First-principles data

Task: estimate the PBE0-D3(BJ)//ωB97X-D3(BJ) result for the gas-phase dissociation Ir(Me-amd)(CO) → Ir(CO) + Me-amd (Me-amd: N,N'-dimethylacetamidinato) (remark: not checked against measurements).
Answer: BDE at 0 K 3.50 eV

Task: estimate the DFT-r2SCAN result for an O atom (neighbours Zn at 2.00 Å (which has 4 O), In at 2.08 Å (4 O), In at 2.17 Å (5 O), In at 2.31 Å (6 O); 2.79 Å from the defect) at an O vacancy (charge +1; the missing O was bonded to 3 In; nearest metals In at 1.9 Å, In at 2.1 Å, In at 2.2 Å, Zn at 3.5 Å and Zn at 3.6 Å) in amorphous indium-zinc oxide (2:1 In:Zn) (remark: not checked against measurements; a learned potential made the glass; the structure isn't a minimum in HSE06; it may ionize in a larger cell; this form is never the stable one in HSE06).
Answer: isotropic ¹⁷O hyperfine constant a_iso -50.5 MHz, ¹⁷O hyperfine principal value (smallest in magnitude) -41.5 MHz, intermediate-magnitude ¹⁷O A-tensor principal component -41.7 MHz and largest-magnitude principal value of the ¹⁷O hyperfine tensor -68.3 MHz

Q: What does r²SCAN-D4/SMD//B3LYP-D4 with no outer waters and a literature proton hydration energy give for the aqueous equilibrium [Zn(C2H3N3)(H2O)5]²⁺ ⇌ [Zn(C2H2N3)(H2O)5]⁺ + H⁺ (ligand, in any protonation state: 1,2,4-triazole) (remark: the same calculation in ωB97M-V/SMD missed its lab check; the method's mean absolute error on like measurements is 4.0 log units)?
A: The pK_a at 25 °C is 7.1.

Q: What does DD-r²SCAN give for substitutional cobalt on the zirconium site in monoclinic ZrO2 (P2_1/c, monoclinic) (net magnetization 4 μB (q = -1), 3 μB (q = -2)) (remark: the host also self-traps holes; from an extrapolated curve; such barriers missed their lab check, and real ones can be far lower)?
A: The E_b,p (classical, CC diagram, q = -2 before capture) is 0.63 eV.

Q: What does r²SCAN ΔSCF on r²SCAN+rVV10 geometries give for a C atom (in C3H7O2Si; bonded to 3 H and Si; one of 2 alike) of the adsorbed product of the step O-SiMe2(NMe2)* + HCOOH → O-SiMe2(O2CH)* + HNMe2 (earlier: SiMe2(NMe2)2 binds at O-H and loses NMe2 as HNMe2) on low-cristobalite SiO2 (101) facet terminated by single silanols at 4.9/nm² (at a coverage of 0.61/nm²) (remark: its lab check passed, but had no case like this; the product may have lower forms)?
A: The C 1s XPS peak position on a binding-energy scale zeroed at the adsorbate-free surface's vacuum level and calibrated with one measured line is 290.08 eV.

Q: What does B2GP-PLYP-D3(BJ)//ωB97X-D3(BJ) give for the F-loss channel forming AsBr⁻ in DEA to gaseous AsFBr (remark: not checked against measurements)?
A: The thermodynamic energy threshold E_thr at 0 K is 2.96 eV.

Q: What does LDA on r²SCAN+rVV10 geometries give for an unsupported (001) nanosheet comprising 2 cationic layers of orthorhombic Pca21-Hf0.5Zr0.5O2 (polar axis along c, alternating Hf and Zr planes, 2 H2O adsorbed on each surface and 1 H⁺ transferred from the positive to the negative surface per 26 Å² cell) (remark: not checked against measurements; sensitive to the arrangement of H)?
A: The electron potential energy in vacuum outside the positive polar surface minus that outside the negative one is -0.17 eV.

Task: estimate the ωB97M-V//ωB97X-D3(BJ) result for gas-phase dissociative attachment (e + Ag(PF3) → PF3 + Ag⁻) (remark: not checked against measurements).
Answer: thermodynamic energy threshold E_thr at 0 K -1.04 eV